Computed values

* SnGeSeTe in Pm, freestanding sheet, 2 ML: GGA-PBE (remark: doubtful) electron affinity χ 4.64 eV
* Ga₃PAsSb in Imm2, (100) surface, 6.0 Å slab: GGA-PBE electron affinity χ 4.69 eV